Computed values

We ran rev-vdW-DF2 on CH3 adsorbate on Al/Cu-terminated θ-phase CuAl2(101) (remark: this method missed its lab check on binding energies) and found that its harmonic Gibbs free energy of adsorption at 10 Pa and 200 °C is -1.02 eV, its harmonic Gibbs free energy of adsorption at 10 Pa and 300 °C is -0.79 eV and its harmonic Gibbs free energy of adsorption at 10 Pa and 400 °C is -0.57 eV.